Ti$_2$Nb$_2$In [C2/m] by r²SCAN -> formation energy -0.08 eV/atom
In$_6$AlP$_2$As$_5$ [R3m] by LDA (remark: doubtful: it includes the strain energy of another functional's geometry) -> formation energy -0.24 eV/atom
Ti$_2$Pt$_{12}$ZnGa [I4/mmm] by PBEsol -> formation energy -0.68 eV/atom
MnCuO$_2$ [I4$_1$22] by r²SCAN -> formation energy -1.29 eV/atom
RuPt$_3$ [P4/mmm] by PET-MAD-S 1.6 (machine-learned potential) -> formation energy 0.01 eV/atom
Mn$_3$B$_4$ [Immm] by HSE06 (remark: doubtful: it includes the strain energy of another functional's geometry) -> formation energy -0.10 eV/atom [lab value: formation enthalpy = -0.35 eV/atom (orthorhombic, 298 K)]
Sc$_3$CF$_3$ [R$\bar{3}$] by PET-MAD-S 1.6 (machine-learned potential) (remark: doubtful: it includes the strain energy of another functional's geometry) -> formation energy -2.70 eV/atom
Ti$_4$In$_2$C [I4$_1$/amd] by r2SCAN+rVV10 -> formation energy -0.55 eV/atom
Cs$_2$YbCl$_4$ [I4/mmm] by PET-OMat-S (machine-learned potential) -> formation energy -2.08 eV/atom
HfZrS2Se2 [P21/m], sheet, 1 layer by MS1 (remark: doubtful: it includes the strain energy of another functional's geometry) -> formation energy -1.52 eV/atom
CaHfIr [P4/nmm] by HSE06 (remark: doubtful: it includes the strain energy of another functional's geometry) -> formation energy -0.65 eV/atom
gadolinium scandate [P2$_1$/m] by PBEsol -> formation energy -3.52 eV/atom
Hf$_2$ZrV$_2$Se$_{10}$ [C2/m], 2D slab, 1 layer by r2SCAN+D3(BJ) -> formation energy -1.13 eV/atom
Cs2CeI3Br3 [P1] by HSE06 -> formation energy -1.81 eV/atom
Y$_2$PtSi [P2$_1$/m] by PET-OMAD-S (machine-learned potential) -> formation energy -1.06 eV/atom
ZrAu$_2$Ga [Fm$\bar{3}$m] by PBEsol+SOC -> formation energy -0.49 eV/atom
Cd2GeSe4 [I-42m] by PET-MAD-S 1.6 (machine-learned potential) -> formation energy -0.57 eV/atom
CaIr$_2$O$_6$ [P$\bar{3}$1m] by r²SCAN -> formation energy -1.39 eV/atom
Ge$_3$Si$_6$C [R3m] by SevenNet-l3i5 (machine-learned potential) -> formation energy 0.21 eV/atom
zinc telluride [F$\bar{4}$3m] by r²SCAN -> formation energy -0.57 eV/atom [lab value: formation enthalpy = -28.1 kcal/mol (298 K)]
CsKTi$_2$O$_{12}$I$_2$ [C2] by optPBE-vdW (remark: doubtful: it includes the strain energy of another functional's geometry) -> formation energy -1.71 eV/atom
Be$_2$Zn$_3$SSe$_4$ [Cm] by r2SCAN+SOC (remark: doubtful: it includes the strain energy of another functional's geometry) -> formation energy -0.89 eV/atom
wolframite-type scandium niobate [P2/c] by mBEEF (remark: doubtful: it includes the strain energy of another functional's geometry) -> formation energy -3.38 eV/atom
La$_5$TlS$_4$ [I4/m] by PET-MAD-S 1.6 (machine-learned potential) -> formation energy -2.03 eV/atom